Computed values

- bare TiN(100), inhibitor layer of imidazole (bound by imidazole → C3H3N2* + ½ H2), 1.78 nm² cell, 0.6 molecules per nm²: r2SCAN+rVV10 average N-Ti distance in the surface bonds 2.25 Å, mean Bader charge of the largest adsorbed fragment of a molecule -0.74 e, change in surface dipole moment per simulation cell from the uninhibited surface (positive when its positive end faces outward) -0.53 e Å